Br2CsI in Pnma | DFT-HSE06 | theoretical band-gap energy: 3.14 eV
Hf3O5 in P21 | DFT-r2SCAN | V/N: 12.2 Å^3/atom
GeS2 (310) surface in Ibam | DFT-r2SCAN | specific surface energy: 0.04 J/m²
Mn4Zn in I4/m | DFT-r2SCAN | enthalpy of formation: -0.05 eV atom⁻¹
TiW in P4/nmm | the learned potential PET-MAD, at its own relaxed structure and not DFT's | equilibrium volume predicted by a machine-learned interatomic potential: 16.53 Å^3/atom | E_f (MLIP energies, MLIP-relaxed geometries): -0.075 eV atom⁻¹ | energy relative to competing phases from a machine-learning potential at its own optimized geometries: 35 meV atom⁻¹
Sr2TeO5 in C2/c | DFT-r2SCAN | theoretical band-gap energy: 3.32 eV
In2N4SiZn in I-4 | DFT-r2SCAN | V/N: 12.7 Å^3/atom
WZr in Fd-3m | DFT-r2SCAN | theoretical density: 12.40 g/cc | ΔE vs. competing phases: 283 meV atom⁻¹ | cohesion energy: 6.65 eV atom⁻¹ | density of states at the Fermi energy: 1.02 per eV per atom
Rh3Te8 in R-3 | DFT-r2SCAN | enthalpy of formation: -0.39 eV atom⁻¹
MnNa2Nb2O5 in R3m | r²SCAN+U | enthalpy of formation: -2.38 eV atom⁻¹
In33As28S7 in R3 | r²SCAN+rVV10 | enthalpy of formation: -0.40 eV atom⁻¹
O5RuY2 in Pnma | DFT-r2SCAN | theoretical density: 5.76 g/cc | ΔE vs. competing phases: 115 meV atom⁻¹ | cohesion energy: 6.39 eV atom⁻¹